Computed values

Task: estimate the SevenNet-0 (machine-learned potential) result for CsLuC2O6 (C2/c).
Answer: volume 16.0 Å³ per atom

Task: estimate the MACE-MPA-0 (machine-learned potential) result for K2NaCl3 (P-3m1) ((0001) in-plane biaxial strain of -0.75%).
Answer: volume 29.1 Å³ per atom

Task: estimate the DFT-PBEsol result for YTaS4 (P-4m2).
Answer: volume 20.4 Å³ per atom

Task: estimate the MACE-MPA-0 (machine-learned potential) result for Hg2Cd2O3Se (P4/mmm).
Answer: volume 17.5 Å³ per atom